Calculated properties

| Formula | Symmetry | Functional | Distance to the next valence band [eV] |
|---|---|---|---|
| Na5SiAs3 | P21/c | r2SCAN meta-GGA | 0.00 |
| LiCd2(SeO3)2(OH) | P21/c | r2SCAN meta-GGA | 0.00 |